Computed values

phosphorus-doped oxide (PSG) with 1 P per 8 Si (Si32P4O74 cell), one Kr atom, lowest-energy site in one cell, centered 3.29 Å from the nearest atom of the pristine glass, shortest contact Kr–O 3.32 Å by rev-vdW-DF2 on r2SCAN+rVV10 geometries (remark: not checked against measurements; the glass is a bond-switching model) → incorporation energy E_inc (free-gas reference, negative means bound) -0.30 eV
Ir (#225), bound vacancy–oxygen pair, vacancy creation plus O insertion beside 3 Ir, H2O dissociating to supply O and give off H2 by r2SCAN meta-GGA (remark: not checked against measurements) → solution energy without ZPE correction 4.35 eV, solution energy E_sol including zero-point energy 4.14 eV
CuAl2 (I4/mcm), In on Al's site by PBEsol on r2SCAN geometries (remark: not checked against measurements) → E_sol(In), μ_In = E_bulk(In), μ_Al = E_bulk(Al) 0.60 eV
amorphous Al2SiO5 with one added Mg atom, charge state +2, EF at midgap, averaged over the lowest-energy site of each cell by r2SCAN meta-GGA (remark: not checked against measurements; a learned potential made the glass) → heat of solution relative to bulk Mg -2.19 eV, dissolution energy with respect to a free Mg atom -3.90 eV
TaC (Fm-3m), Si on Ta's site by PBEsol on r2SCAN geometries (remark: not checked against measurements) → E_sol(Si), μ_Si = E_bulk(Si), μ_Ta = E_bulk(Ta) 3.23 eV
W (#223), O_i defect, most favorable site, O 5-fold coordinated to W, μ_O referenced to H2O consumed and H2 formed by RPBE on rescaled r2SCAN geometries (remark: the same calculation in r2SCAN missed its lab check on heats of solution) → solution energy without ZPE correction 2.47 eV, ΔE_sol (with r2SCAN ZPE correction) 2.28 eV
ScAl3 (#221), bound I–vacancy pair, with the vacancy on the Al site,, I coordinated by 4 Sc and 8 Al, vacancy formation energy included, I from HI releasing H2, removed Al referenced to elemental Al by r2SCAN+rVV10 on rescaled r2SCAN geometries (remark: not checked against measurements) → solution energy without ZPE correction 2.92 eV, ΔE_sol (with r2SCAN ZPE correction) 2.93 eV
NbC (#225), W_Nb defect by optB86b-vdW on r2SCAN geometries (remark: not checked against measurements) → E_sol(W), μ_W = E_bulk(W), μ_Nb = E_bulk(Nb) 1.58 eV
amorphous Ta39Al14N47 with one added Ru atom, relaxed from the largest voids, site-averaged by PBEsol on r2SCAN geometries (remark: not checked against measurements; a learned potential made the glass) → heat of solution relative to bulk Ru 1.41 eV
amorphous Al2O3 with one added Cd atom, q = 0, average of the lowest-energy sites of the cells by r2SCAN+rVV10 on r2SCAN geometries (remark: not checked against measurements; a learned potential made the glass) → heat of solution relative to bulk Cd 1.90 eV, dissolution energy with respect to a free Cd atom 0.57 eV
amorphous Hf2Si2O5N2 with one added Cu atom, charge state +2, EF at midgap, averaged over the lowest-energy site of each cell by HSE06 on r2SCAN geometries (remark: not checked against measurements; a learned potential made the glass) → dissolution energy with respect to a free Cu atom -1.31 eV
threefold-coordinated (sp²) amorphous BN, one Cl2 molecule, lowest-energy site in one cell, centered 3.2 Å from the nearest atom of the pristine glass, shortest contact Cl–N 2.85 Å by PBE0-D3(BJ) on r2SCAN+rVV10 geometries (remark: not checked against measurements; the glass is a bond-switching model; for the intact gas, which may also react with the glass) → incorporation energy E_inc (free-gas reference, negative means bound) -0.67 eV
borosilicate glass with four B to 15 Si (modelled as Si30B8O72), one Ar atom, at one cell's lowest site, centred 3.39 Å from the nearest atom of the undisturbed glass, closest contact Ar to O 3.41 Å by r2SCAN+rVV10 (remark: not checked against measurements; the glass is a bond-switching model) → incorporation energy E_inc (free-gas reference, negative means bound) -0.26 eV, zero-point correction to the dissolution energy 0.00 eV
an extra Al atom in amorphous SiO2, charge +1, Fermi level at mid-gap, mean over cells' lowest sites by r2SCAN+rVV10 on r2SCAN geometries (remark: not checked against measurements; a learned potential made the glass) → heat of solution relative to bulk Al 0.49 eV, dissolution energy with respect to a free Al atom -3.24 eV
a-SiOₓ (x = 1.5, Si44O66 model), one H2 molecule, lowest-energy site in one cell, centered 2.84 Å from the nearest atom of the pristine glass, shortest contact H–O 2.54 Å by PBE0-D3(BJ) on r2SCAN+rVV10 geometries (remark: not checked against measurements; the glass is a bond-switching model) → incorporation energy E_inc (free-gas reference, negative means bound) -0.15 eV
TaN (#187), bound He–vacancy pair, with the vacancy on the N site,, He next to 2 N and 4 Ta, including the vacancy's formation, He taken from He gas, removed N referred to the pure element by RPBE on rescaled r2SCAN geometries (remark: not checked against measurements) → solution energy without ZPE correction 7.92 eV, ΔE_sol (with r2SCAN ZPE correction) 8.01 eV
interstitial Sn in organosilicate glass (SiCOH) with CH2 making up a quarter of the inter-silicon bridges, charge state +1, EF at midgap, averaged over the lowest-energy site of each cell by HSE06 on r2SCAN geometries (remark: not checked against measurements; the glass is a bond-switching model) → dissolution energy with respect to a free Sn atom -0.45 eV
amorphous Ta4N5 with one added P atom, relaxed from the largest voids, site-averaged by r2SCAN meta-GGA (remark: not checked against measurements; a learned potential made the glass) → heat of solution relative to bulk P -0.35 eV
added Y atom in organosilicate glass (SiCOH), methyl-to-silicon ratio 2:3, q = 0, average of the lowest-energy sites of the cells by DD-PBE0 on r2SCAN geometries (remark: not checked against measurements; the glass is a bond-switching model) → dissolution energy with respect to a free Y atom -2.52 eV
amorphous WN with one added Na atom, relaxed from the largest voids, site-averaged by RPBE on r2SCAN geometries (remark: not checked against measurements; a learned potential made the glass) → heat of solution relative to bulk Na 0.09 eV
interstitial Sb in organosilicate glass (SiCOH) with CH2 making up a quarter of the inter-silicon bridges, q = 0, average of the lowest-energy sites of the cells by DD-PBE0 on r2SCAN geometries (remark: not checked against measurements; the glass is a bond-switching model) → dissolution energy with respect to a free Sb atom -0.25 eV
TiRu (#221), Mo_Ti defect by r2SCAN meta-GGA (remark: not checked against measurements) → E_sol(Mo), μ_Mo = E_bulk(Mo), μ_Ti = E_bulk(Ti) 2.17 eV
W2C (#162), Si_W defect by optB86b-vdW on r2SCAN geometries (remark: not checked against measurements) → E_sol(Si), μ_Si = E_bulk(Si), μ_W = E_bulk(W) 1.88 eV
organosilicate glass (SiCOH) with CH3/Si = 1 (Si22C22O33H66 model), one triplet O2 molecule, lowest-energy site in one cell, centered 2.17 Å from the nearest atom of the pristine glass, shortest contact O–H 2.57 Å by PBE0-D3(BJ) on r2SCAN+rVV10 geometries (remark: not checked against measurements; the glass is a bond-switching model; the search can miss sites where the gas takes an electron or reacts) → incorporation energy E_inc (free-gas reference, negative means bound) -0.12 eV